According to r²SCAN, the recoil ejection of Hf from the surface of fluorinated monoclinic HfO2(001), with 7.6 bridging F per nm² (kick along the outward normal to the Hf atom, which has 4 Hf-O and 2 Hf-F bonds to the surface and lies 1.13 Å below the highest atom, 1.06 nm² cell at 0 K) has a mean length of its Hf-O bonds to the surface (before the kick) of 2.05 Å, a mean length of its Hf-F bonds to the surface (before the kick) of 2.10 Å, a Bader charge of the kicked Hf (before the kick) of 2.63 e, a mean Bader charge of the F bonded to it (before the kick) of -0.74 e and a mean Bader charge of the O bonded to it (before the kick) of -1.28 e.